First-principles data

[DFT-PBEsol] Cu3Au-type TiPt3 (111) surface, 6.8 Å film: density of electronic states g(E) within roughly 0.2 eV on either side of the Fermi level = 0.656 states/eV per atom